Computed values

compound	case	theory	remark	¹⁷O quadrupole coupling constant (C_Q) [MHz]
amorphous InGaZnO4	O atom (bonded to 1 In, 1 Ga and 2 Zn; 2.95 Å from the defect) at an O vacancy (charge 0; the missing O was bonded to 1 Ga and 2 Zn; nearest metals Zn at 1.8 Å, Zn at 2.4 Å, Ga at 3.5 Å, Zn at 3.6 Å and Zn at 3.6 Å)	HSE06 on r2SCAN geometries	such values missed their lab check; a learned potential made the glass; it may ionize in a larger cell; includes a lasting rearrangement of the glass	-2.50